DFT results

Compound, Symmetry, Theory, Volume per atom [Å³/atom]
monoclinic AlP2O6F, C2/c, r²SCAN, 12
triclinic RhGeF6, P-1, r²SCAN, 12
tetragonal Zr-Ru-Pt-Bi compound Zr2RuPtBi2, I-42d, r²SCAN, 22
cubic SrEuZrTiO6, F-43m, r²SCAN, 13
TlSnVI6, P312, r2SCAN+U+rVV10, 40
tetragonal platinum silver germanide (Pt5AgGe), P4/mmm, r²SCAN, 16
tetragonal yttrium cobalt copper carbide (Y2CoCuC), P4/mmm, r²SCAN, 18
monoclinic ordered ZnIn0.5Ga1.5, C2/m, r²SCAN, 20
trigonal cesium copper tin fluoride (CsCuSnF6), P312, r²SCAN, 20
HfTi2MnCo8, R3m, r²SCAN, 13
Cu5Au2Si, I4/mmm, r²SCAN, 13
monoclinic Ba2Sr6Cu5Co3O24, P2, r2SCAN+U, 12